{"compound": "SrCaCu₄Al₆", "space_group": "P6/mmm", "method": "GGA-PBEsol", "alloy formation enthalpy from the P6/mmm parent compounds SrCu₂Al₃ and CaCu₂Al₃ [meV per atom]": 2.132}